Computed values

formula; symmetry; method; result; expt.
CsF4Tl3; Cmm2, No. 35; r2SCAN; "density 7.17 g/cm^3; crystal binding energy relative to isolated atoms 3.40 eV per atom"; -
double perovskite La2LiO6Ta; -; r2SCAN; "density 7.21 g/cm^3; energy above the convex hull of competing phases 3 meV per atom; crystal binding energy relative to isolated atoms 6.84 eV per atom"; -
L1₁-ordered CuPt; -; r2SCAN; "density 15.77 g/cm^3; energy above the convex hull of competing phases -24 meV per atom; crystal binding energy relative to isolated atoms 4.97 eV per atom; D(EF) 0.38 per eV per atom"; CuPt (hongshiite, R-3m): density = 15.63 g/cm³
FK2ScTe2; P63/mmc, No. 194; r²SCAN+rVV10; "density 3.92 g/cm^3; crystal binding energy relative to isolated atoms 3.90 eV per atom"; -